Computed values

| Crystal | System | Functional | Remark | ¹⁷O C_Q [MHz] |
|---|---|---|---|---|
| InGaZnO₄ in the amorphous state | O atom (bonded to 1 In, 1 Ga and 2 Zn at 1.87 to 2.15 Å), defect-free quenched configuration #3 | LAK on r²SCAN geometries | such values missed their lab check; a learned potential made the glass | -1.41 |
| In-Ga-Zn oxide (amorphous, 1:2:1 metal atomic ratio) | O atom (bonded to 1 Ga and 3 Zn; 3.99 Å from the defect) at an O vacancy (charge 0; the missing O was bonded to 1 In and 2 Ga; nearest metals Ga at 1.4 Å, In at 1.7 Å, Ga at 2.9 Å, Zn at 3.3 Å and Ga at 3.4 Å) | LAK on r²SCAN geometries | such values missed their lab check; a learned potential made the glass | -3.61 |